DFT results

* LuInSn (Imma): PET-OMAD-S (machine-learned potential) (remark: without LO-TO splitting) ω_max(Γ) 229 1/cm